Computed values

Calculations on InGaAsSb (space group Pmm2) (-4.5% uniaxial strain along [100]) with DFT-LDA (remark: without LO-TO splitting) yield a highest zone-center phonon of 248 cm-1.

With HSE, we obtain for VW7 (space group P4/mmm) a calculated band gap of 0.0 eV.

With TPSS, we obtain for Ba₄Te₃O (space group Pm-3m) (remark: doubtful: it includes the strain energy of another functional's geometry) a formation energy of -1.8 eV/atom.

Calculations on Ga₃AlP₄ (space group P-4m2) ((001) biaxial strain, ε = +0.75%) with SevenNet-0 (machine-learned potential) yield a volume of 21 Å³/atom.

With OFR2, we obtain for VTi₂SiC₄ (space group P3m1) a calculated band gap of 0.0 eV.

With r²SCAN, we obtain for Li₂TaNb₅O₁₆ (space group P1) a static dielectric constant of 30.

With GGA-PBEsol, we obtain for MoCr5 (space group C2/m) a density of states within about 0.2 eV of the Fermi level of 0.716 states/eV per atom, a shear modulus (Hill average) of 123.8 GPa, a Young's modulus (Hill average) of 323.3 GPa, a Poisson's ratio (Hill average) of 0.305, a longitudinal speed of sound in a polycrystal of 7.311 km/s and a transverse speed of sound in a polycrystal of 3.869 km/s.

With revTPSS, we obtain for BaAu₂Te₂ (space group I4/mmm) a volume of 28 Å³/atom.

With WC, we obtain for CuAu₂Zn (space group P4/mmm) (remark: doubtful: it relaxed to a cell whose proportions differ from the given one's by over 8%) a formation energy of -0.2 eV/atom.

With PET-OMat-S (machine-learned potential), we obtain for Cu₂ZnCl₄ (space group P-42m) a bulk modulus of 27 GPa.

Calculations on VPdGa2 (space group P4/mmm) with GGA-PBEsol yield a formation energy of -0.4 eV/atom.

Calculations on Nb₂TaMo (space group Cmm2) with SCAN yield a volume of 17 Å³/atom.

Calculations on HgF (space group I4/mmm) with rVV10 yield a lowest optical phonon at the zone centre (negative if imaginary) of 43.35 cm⁻¹.

Calculations on BaGa₂Te₄ (space group P4/nbm) (using the BaIn₂Te₄ cell parameters) with PBEsol+D3(BJ) yield a calculated band gap of 0.6 eV.

With r²SCAN, we obtain for Sb₃As (space group R-3m) (remark: without LO-TO splitting) a highest zone-center phonon of 191 cm-1.

With PET-MAD-S 1.6 (machine-learned potential), we obtain for InGaAlSb₃ (space group Cc) a formation energy of -0.2 eV/atom.